Simulation summary

When ordered Mg0.25Cd0.75S0.5Te0.5 (Cm, monoclinic) is calculated with DFT-PBEsol, the bulk modulus is 48 GPa.